Simulation summary

Crystal & Case & Theory & Remark & Result \\
\hline
β-AlNi & r2SCAN structure & LAK & - & ρλ at constant λ 7.30 ×10⁻¹⁶ Ω m² \\
Ba-doped polar orthorhombic ZrO2 (Pca2₁) with Ba on 3.12% of cation sites and charge-compensating vacancies on 1.56% of O sites & (001) film at -3% biaxial strain, one quasi-random Zr31BaO63 cell, single domain, axis 1 the long one and 3 along the polarization as counted from fluorite & DFT (r2SCAN) & not checked against measurements; functionals disagree widely & piezoelectric constant e33 -0.43 C/m² \\